We ran PBEsol on ZnHg₃S₄ (space group P-43m, cubic) and found that its isotropic aggregate V_S is 1.656 km s⁻¹ and its θ_D from elastic constants is 193.1 K. We ran PBEsol on Li4H3Cl (space group Pm-3m) and found that its conduction-band effective mass is 0.53 m_0. When B2 TiRu (pressure: 6 GPa) is calculated with r2SCAN, the mean density of states in a window of roughly ±0.2 eV centred on E_F is 0.239 states/eV per atom and the avg. Fermi velocity v_F is 6.902 10⁵ m/s. We ran r2SCAN on AuCuSn2 (space group P-3m1) and found that its enthalpy of formation is -0.08 eV/atom.